Calculated properties

Calculations on Cl2F2HgRb2 in I4/mmm, No. 139 with r2SCAN+rVV10 yield a distance to the next valence band of 0.24 eV.
Calculations on AsCrORa in P4/nmm, No. 129 with HSE06 hybrid DFT yield a computed band gap of 0.00 eV.
Calculations on C2KO6Tb in C2/c, No. 15 with r2SCAN meta-GGA yield a hole mass (at 13° from [101]) of 2.2 m_e, a hole mass (along b) of 3.0 m_e and a hole mass (at 2° from [10−1]) of 14 m_e.
With r2SCAN+rVV10, we obtain for Bi2La3Se in P-3m1, No. 164 an interband ε2 (3 eV) of 10 and an interband ε2 (5 eV) of 9.0.
Calculations on AgBa3Rh in P21/m, No. 11 with r2SCAN meta-GGA yield a colour CIELAB (L*) of 71, a colour CIELAB (a*) of 0.00, a colour CIELAB (b*) of 0.00 and a colour CIELAB (C*) of 0.00.
Calculations on CoGeSr in Pnma, No. 62 with r2SCAN meta-GGA yield a hole mass (along a) of 2.6 m_e, a hole mass (along b) of 3.4 m_e and a hole mass (along c) of 3.7 m_e.
Calculations on NaTlReCl6 in P-31c with r2SCAN+rVV10 yield a field gradient Vzz (Re) of -0.49 ×10²¹ V/m², a field gradient's asymmetry (Re) of 0.29, a quadrupole coupling size (Re) of 22.8 MHz, a highest NQR line (Re) of 6.74 MHz, a field gradient Vzz (Cl) of 15.2 ×10²¹ V/m² and a field gradient's asymmetry (Cl) of 0.18.
Calculations on Ba2PtRh3Sn4 in P-4m2, No. 115 with r2SCAN meta-GGA yield a plasma frequency of 3.81 eV, a rms Fermi velocity of 4.34 ×10⁵ m/s, a resistivity times mean free path of 15.7 ×10⁻¹⁶ Ω m², a lowest plasma frequency of 1.85 eV, a highest plasma frequency of 4.48 eV and a resistivity times mean free path along best axis of 11.4 ×10⁻¹⁶ Ω m².
Calculations on Co9HfLa2 in R-3m, No. 166 with r2SCAN meta-GGA yield a magnetisation of 0.76 T and a spin polarisation at Fermi level of -53 %.
Calculations on CsAuSiSe3 in C2/m with r2SCAN+rVV10 yield a field gradient Vzz (Cs) of 8.25 ×10²¹ V/m², a field gradient's asymmetry (Cs) of 0.11, a quadrupole coupling size (Cs) of 0.684 MHz, a highest NQR line (Cs) of 0.146 MHz, a field gradient Vzz (Si) of -2.32 ×10²¹ V/m² and a field gradient's asymmetry (Si) of 0.89.
Calculations on Al4CuGa2La in P4/mmm, No. 123 with r2SCAN meta-GGA yield a shear modulus of 56.8 GPa, a Young's modulus of 140 GPa, a Poisson ratio of 0.23, a density of 5.05 g/cm³, a hydrostatic bulk modulus of 87.2 GPa and a universal anisotropy index of 0.26.
With r2SCAN meta-GGA, we obtain for Mn2V3W in P4/mmm, No. 123 a magnetic moment of 0.00 μB per atom.